the transition state of the gas-phase ligand exchange TaCl5 + GeH4 → TaHCl4 + GeH3Cl, singlet path by ωB97X-D3(BJ) => breaking tantalum–chlorine bond distance 2.51 Å, Mayer bond order of the breaking Ta–Cl bond 0.62, breaking germanium–hydrogen bond distance 1.82 Å, Mayer bond order of the breaking Ge–H bond 0.34, length of the forming Ta–H bond 1.83 Å, forming-bond Ta-H Mayer BO 0.54